Computed values

Σ89 (13 3 0)[001] symmetric tilt grain boundary in bcc Mo
functional: DFT (r2SCAN)
remark: not checked against measurements
ideal fracture energy referenced to plain, relaxed crystal surfaces: 4.75 J/m2
bulk work of separation W_sep for the same planes as the GB: 6.85 J/m2

polar orthorhombic HfO2 (space group 29) with cation-site Fe at 12.5% and compensating O vacancies on 3.12% of the O sublattice, no applied stress, one SQS realization with cell contents Hf28Fe4O62
functional: r2SCAN+rVV10
cell volume per cation: 32.94 Å³
mean polar off-site displacement of the anion sublattice from fluorite: 0.215 Å
net spin magnetic moment of the simulation cell, parallel initial spins: 20 Bohr magnetons

aqueous [In(HO2)(H2O)5]²⁺, octahedral, singlet, ligand bound by 1 O, protonated at O; ligand, in any protonation state: peroxide
functional: B3LYP-D4/C-PCM with no outer waters
maximum harmonic frequency ω_max: 3797 1/cm

monoclinic hafnium dioxide, La dopant on a Hf site paired with an O vacancy, charge +2, spin 1/2, on the O site with 3 Hf at a mean 2.08 Å, about C1 symmetry, nucleus: O with 3 Hf at 2.04 to 2.14 Å, 2.77 Å from the atom with the most spin
functional: r2SCAN on HSE06 geometries
¹⁷O nuclear quadrupole coupling e²Qq/h: -0.93 MHz
Voronoi atomic spin population ρ: 0.053 electrons

single-layer GaS stacked on polar single-layer Ga2S3 with the α-In2Se3 structure, 1×1 polar layer strained to the 1×1 GaS lattice, with its polarization and tetrahedrally coordinated side toward the overlayer
functional: optB86b-vdW
remark: not checked against measurements
conduction-band minimum (CBM) energy of GaS, with the vacuum level below the polar layer set to zero: -5.395 eV

4H-SiC (P63mc), interstitial Ni, 4H polytype, charge +2, spin 1, about C3v symmetry, nucleus: Si with 4 C at 1.87 to 1.93 Å, 3.78 Å from the atom with the most spin, mean of 3 alike
functional: PBEsol on HSE06 geometries
Voronoi atomic spin population ρ: 0.013 electrons

interstitial Ru in amorphous Cu50Zr50, geometry-optimized from the largest cavities, site average
functional: DFT (r2SCAN)
remark: a learned potential made the glass
atoms-in-molecules (AIM) charge on Ru in its relaxed site: -1.78 e
Ru Bader volume at the local minimum: 22.2 Å³
magnetic moment on Ru at its relaxed site: 0.0 Bohr magnetons
equilibrium distance between Ru and the closest atom: 2.47 Å

MeCHO adsorbed on hydroxylated α-Al2O3(0001), with 15.3 bridging OH per nm², adsorbed without dissociation, 0.73/nm²
functional: HSE06-D3//r2SCAN+rVV10
remark: not checked against measurements
energy of adsorption, negative when adsorption is favorable: -0.54 eV

Ti in place of one Ir atom 2.3 Å below the Al/Ir-terminated IrAl(110) surface
functional: RPBE on rescaled rev-vdW-DF2 geometries
remark: the same calculation in rev-vdW-DF2 missed its lab check on pure metals
substitution energy E_sub (Ti on the Ir site, elemental solid reference states): 0.51 eV
energy change on moving the impurity to this site from an equivalent site 4.4 Å below the surface: -1.02 eV

gaseous Mo(CO)5(PF3), name: pentacarbonyl(trifluorophosphine)molybdenum
functional: ωB97M-V//ωB97X-D3(BJ)
Mo 4d weight in the hole orbital created by vertical ionization: 66 %
O 2p weight in the hole orbital created by vertical ionization: 20 %
C 2p weight in the hole orbital created by vertical ionization: 12 %
root-mean-square orbital radius r_rms of the electron removed by vertical ionization: 1.9 Å

c-elemental silicon, substitutional Ga atom paired with a substitutional Zn atom, charge -1, atom: Si with 1 Zn at 2.32 Å and 3 Si at 2.33 to 2.36 Å, 2.3 Å from the defect
functional: PBEsol ΔSCF on r2SCAN geometries
remark: such values missed their lab check; one k-point can split like atoms by about 0.3 eV; the frozen core may make Si's shifts 10 to 20% too large
Si 2p core-level shift (CLS) referenced to the ideal bulk crystal: -0.82 eV

SnCl4/β-Si3N4(0001) adsorption system with site densities of 6.0 per nm² for NH2 and 6.0 per nm² for NH, adsorbed without dissociation, 0.67/nm²
functional: rev-vdW-DF2//r2SCAN+rVV10
remark: not checked against measurements
energy of adsorption, negative when adsorption is favorable: -1.00 eV

amorphous oxide of Ga and Zn in the atomic ratio 5:1, O atom (neighbours Ga at 1.80 Å (which has 3 O), Ga at 1.91 Å (5 O), Zn at 1.95 Å (5 O); 2.93 Å from the defect) at an O vacancy holding one H (charge 0; as H on metal; the missing O was bonded to 3 Ga; nearest metals Ga at 1.9 Å, Ga at 1.9 Å, Ga at 2.0 Å, Ga at 3.6 Å and Zn at 3.7 Å)
functional: LAK on r2SCAN geometries
remark: not checked against measurements; a learned potential made the glass; this form is never the stable one in HSE06
¹⁷O isotropic hyperfine coupling constant: -49.5 MHz
oxygen-17 principal hyperfine parameter A of smallest magnitude: -39.1 MHz
intermediate-magnitude principal component of the oxygen-17 hyperfine interaction: -39.4 MHz
largest-magnitude ¹⁷O A-tensor principal component: -70.0 MHz

silicon-rich amorphous SiN:H containing 13 at.% hydrogen (modeled as Si52N56H16), reaction Si-Si + H2O → Si-OH + H-Si of one molecule with one Si-Si bond, at one 2.26 Å bond picked for a low transition state, with the attacked Si bonded to 3 N and 1 Si, and the leaving Si to 3 N and 1 Si at angles of 96°, 109° and 122° to the bond, in the product
functional: r2SCAN+rVV10
remark: the glass is a bond-switching model
q_Bader(attacked Si): 3.10 e
Bader charge on the leaving Si atom: 3.03 e
AIM charge on the oxygen atom from the reactant molecule: -1.44 e
Bader charge q(H) of the transferred atom: -0.72 e

isolated neutral He–Re atom pair, lowest-lying state found, rV(r)/(Z_1Z_2) in atomic units
functional: scalar-relativistic r2SCAN
remark: not checked against measurements; lacks spin-orbit coupling, which matters here
screening function χ at an internuclear separation of 1.2 Å: 0.00470
screening function χ at an internuclear separation of 1.3 Å: 0.00346
screening function χ at an internuclear separation of 1.4 Å: 0.00270
screening function χ at an internuclear separation of 1.5 Å: 0.00224
screening function χ at an internuclear separation of 1.6 Å: 0.00173
screening function χ at an internuclear separation of 1.8 Å: 0.00112

pristine Ru(0001), O atom (bonded to Ru) of intact adsorbed RuO4, at a coverage of 0.99/nm²
functional: r2SCAN ΔSCF on r2SCAN+rVV10 geometries
remark: its lab check passed, but had no case like this; partly dissociated, with a bond stretched by over 18%; at best metastable, as a reacted form is lower
O 1s BE (vs. EF, one-point calibration to experiment): 529.23 eV

α-cristobalite SiO2(101) with 4.9 single silanols per nm², Cl atom (in Cl2HHfS; bonded to Hf; one of 2 alike) of the adsorbed product of the step O-HfCl3* + H2S → O-HfCl2(SH)* + HCl (earlier: HfCl4 binds at O-H and loses Cl as HCl), coverage 0.61 per nm²
functional: r2SCAN ΔSCF on r2SCAN+rVV10 geometries
remark: its lab check passed, but had no case like this; the product may have lower forms
Cl 2p3/2 XPS binding energy referred to the vacuum level of the surface before adsorption and calibrated to a single measured peak: 204.62 eV

2H-molybdenum(IV) selenide, C dopant on a Mo site
functional: DD-RSH-CAM
remark: a charge may not be stable
zero-phonon line energy E_ZPL for capture of an electron by the defect with charge 0: 1.06 eV
Franck–Condon shift for electron capture at charge 0: 0.18 eV
average phonon energy for electron capture in charge state 0: 15 meV
lower bound to the Huang-Rhys S factor for electron capture at a centre in charge state 0: 11.4
classical energy barrier to non-radiative electron capture by the defect in charge state 0: 1.09 eV
free-to-bound emission peak (radiative electron capture, initial q = 0): 0.88 eV

Ga vacancy near the interface of Al2O3 on GaN(0001), 3.4 Å deep in GaN from interface 1, the Ga-polar (0001) face of GaN in contact with Al2O3, 4-fold N coordinated
functional: hybrid DFT (HSE06)
remark: one site in one model; not converged with the cell's size; this method missed its lab check
effective Hubbard correlation energy U of the defect at charge -2: -0.21 eV

AlN (wurtzite), B content 4.17% of cation sites, stress-free, single Al46B2N48 special quasirandom structure, collective polarization reversal through the hexagonal-BN-like intermediate
functional: r2SCAN+rVV10
volume per cation at the transition state: 19.17 Å³
c/a ratio at the saddle point: 1.292
calculated band-gap energy (at the transition state): 3.72 eV

initially clean NiAl(110) after adsorption of 4.3 Br atoms per nm², reaction 1/2 Br2(g) → Br(surface), 0.92 nm² surface cell
functional: rev-vdW-DF2//r2SCAN+rVV10
remark: r2SCAN+rVV10 missed its lab check
mean energy of reaction for building up this coverage from zero: -1.70 eV
mean energy of reaction for raising the coverage from 1.1 per nm² to this value: -1.71 eV

AlH3(N(CH3)3) adsorbed on Al-terminated γ-TiAl(110)
functional: rev-vdW-DF2
maximum Al-H bond length within the adsorbate: 1.96 Å

wurtzite gallium mononitride, interstitial Ag, minimum-energy configuration at every charge state
functional: DFT (r2SCAN)
remark: not checked against measurements
lowest eigenvalue of the elastic dipole tensor in charge state +2, with the Fermi level at the VBM (positive for lattice expansion): 24.8 eV
median eigenvalue of Pij for q = +2 and EF = Ev (positive = lattice expansion): 25.5 eV
highest principal component of the elastic dipole tensor, P_max (charge state +2, Fermi level at the valence band maximum, positive for expansion of the host): 26.6 eV

gas-phase reaction [ZnH(OEt)]2 → 2 ZnH(OEt)
functional: ωB97M(2)//PBE0-D3(BJ)
remark: not checked against measurements
dissociation enthalpy ΔH at 298 K: 169.4 kJ mol⁻¹

gaseous Si(NMe2)(OMe)2, name: (dimethylamido)dimethoxosilicon
functional: ωB97M-V//ωB97X-D3(BJ)
Si 3p weight in the hole orbital created by vertical ionization: 34 %
Si 3s weight in the hole orbital created by vertical ionization: 22 %
N 2p weight in the hole orbital created by vertical ionization: 18 %
O 2p weight in the hole orbital created by vertical ionization: 10 %
C 2p weight in the hole orbital created by vertical ionization: 5 %
weight of the vertical-ionisation hole orbital outside the span of the occupied free-atom shells: 5 %

interstitial H in amorphous In-Ga-Zn oxide (In:Ga:Zn = 1:1:2), 162-atom sample no. 6, Fermi level at the conduction band minimum, against ½H2
functional: DD-PBE0
remark: a learned potential made the glass; not checked against measurements
formation energy at the most stable site in charge state +1: -0.65 eV
formation energy at the most stable site in charge state -1 (hydride only at charge -1): 0.09 eV

hexagonal tantalum disilicide (P6222), O atoms dispersed at random in the lattice interstices, defect-to-lattice-site ratio 12.2:100
functional: DFT (PBEsol)
remark: the interstitials may not be on their most stable site
RMS atomic displacement from lattice sites: 0.24 Å
largest principal strain against the perfect crystal at equal volume (in any cell, uncertain by up to 2 points): 1.0 %
average CN (interstitial–Si): 2
average CN (interstitial–Ta): 1

gaseous HfF4(py), name: tetrafluoro(pyridine)hafnium
functional: ωB97X-D3(BJ)
largest F–Hf–N bond angle: 177 degrees

an extra Na atom in silicon-rich hydrogenated amorphous silicon nitride (SiN:H) with 13% H, charge +1, mean over cells
functional: r2SCAN+rVV10 on r2SCAN geometries
remark: not checked against measurements; the glass is a bond-switching model; a lower path may be missing
migration barrier over 10 Å from the lowest-energy site: 2.31 eV

perovskite BaTiO3 with 5 Ti replaced by Sn in a supercell of 8 formula units, one quasi-random cell, stress-free, space group Amm2
functional: HSE06 on r2SCAN+rVV10 geometries
remark: not checked against measurements
calculated band-gap energy: 3.91 eV

CH2CHCH2/RhSi(011) adlayer system with Si termination (MnP-type, b < a < c), surface cell area 1.58 nm²
functional: r2SCAN+rVV10//rev-vdW-DF2
remark: not checked against measurements; a forced packing, past saturation
E_form per adsorbate (mean, 8.2 nm⁻², reference states CH4(g), H2(g)): 3.85 eV

amorphous 1:3:2 indium-gallium-zinc oxide, O atom (neighbours Ga at 1.85 Å (which has 4 O), Ga at 1.87 Å (4 O), Zn at 2.14 Å (3 O), Zn at 2.31 Å (4 O); 2.53 Å from the defect) at an O vacancy (charge 0; the missing O was bonded to 1 Ga and 3 Zn; nearest metals Zn at 1.4 Å, Ga at 1.6 Å, Zn at 2.0 Å, Zn at 2.0 Å and Ga at 3.1 Å), broadening width 1 eV, energies corrected to reproduce the experimental peak in ZnO
functional: r2SCAN with half a core hole
remark: not checked against measurements; a learned potential made the glass
O K-edge absorption cross section at the 1st of 2 peaks: 1.52 Mb
cross section at the 2nd of 2 maxima in the O K-edge NEXAFS: 0.49 Mb